First-principles data

A neutral V vacancy in Hf2V3Rh (space group R-3m) (24-atom cell) was studied in hybrid DFT (HSE06), where its near-Fermi-level density of states (DOS, window half-width ≈ 0.4 eV) equals 0.665 states/eV per atom. Within optPBE-vdW, a neutral rhodium-site vacancy in BaRhAl6 (space group P4/mmm, No. 123) (32 atoms/cell) is found to have a near-Fermi-level density of states (DOS, window half-width ≈ 0.4 eV) of 0.381 states/eV per atom. Within r2SCAN+rVV10+SOC, Zn substituting for Al (8-fold site) in RuRh2Al3 (space group P4/mmm) (1 in 12) is found to have a near-Fermi-level density of states (DOS, window half-width ≈ 0.4 eV) of 0.316 states/eV per atom. Tantalum-site niobium (site 3 of 3) in ZrTa5Al2C4 (space group P-3m1, No. 164) (sublattice concentration 1/20) was studied in hybrid DFT (HSE06), where its near-Fermi-level density of states (DOS, window half-width ≈ 0.4 eV) equals 0.205 states/eV per atom. Ni substituting for Pt in Y2Pt (space group Pnma) (1 in 8) was studied in hybrid DFT (HSE06), where its near-Fermi-level density of states (DOS, window half-width ≈ 0.4 eV) equals 0.760 states/eV per atom. Within DFT (r2SCAN), ruthenium-site indium in RuCoNi2Al4 (space group P4/mmm, No. 123) (sublattice concentration 1/4) is found to have a near-Fermi-level density of states (DOS, window half-width ≈ 0.4 eV) of 0.359 states/eV per atom, a spin polarization around the Fermi energy of -0.25 %, a total magnetization of the cell of 4.891 μ_B and a largest local spin magnetic moment μ_spin of 1.086 μ_B. Within DFT (r2SCAN), La8P3NTe4 (space group R-3m, No. 166) is found to have a near-Fermi-level density of states (DOS, window half-width ≈ 0.4 eV) of 0.391 states/eV per atom. Ti2Ni2Sn (space group P42/mnm, No. 136) was studied in hybrid DFT (HSE06), where its near-Fermi-level density of states (DOS, window half-width ≈ 0.4 eV) equals 0.345 states/eV per atom. A neutral tellurium-site vacancy (site 3 of 4) in TaWSe2Te2 (space group P3m1, No. 156) (36 atoms/cell) was studied in rev-vdW-DF2, where its near-Fermi-level density of states (DOS, window half-width ≈ 0.4 eV) equals 0.429 states/eV per atom. Within DFT-LDA, neutral boron at an interstitial site in Ag5Pb2O6 (space group P-31m, No. 162) (26 atoms/cell) is found to have a near-Fermi-level density of states (DOS, window half-width ≈ 0.4 eV) of 0.088 states/eV per atom. Vanadium-site hafnium in V2PtSi2 (space group P4/mbm, No. 127) (sublattice concentration 1/12) was studied in hybrid DFT (HSE06), where its near-Fermi-level density of states (DOS, window half-width ≈ 0.4 eV) equals 0.423 states/eV per atom. Within DFT (PBEsol), Nb2MoN3 (space group P-6m2, No. 187) is found to have a near-Fermi-level density of states (DOS, window half-width ≈ 0.4 eV) of 0.402 states/eV per atom.